Cl_i in a-InGaZnO4 (quench rate 3 K/ps), for E_F at the CB minimum and ½Cl2 as the reservoir, at the position where Cl settles at charge -1 as chloride, with bond distances of 2.56 Å to Zn and of 2.62 and 3.00 Å to In / r2SCAN (remark: a learned potential made the glass; not checked against measurements; one site in one model) / E_f (q = -1): -0.57 eV
CH2CH on Ni/Si-terminated NiSi(111) / optB88-vdW//rev-vdW-DF2 (remark: the same calculation in rev-vdW-DF2 missed its lab check) / formation energy relative to CH4(g) and H2(g): 0.85 eV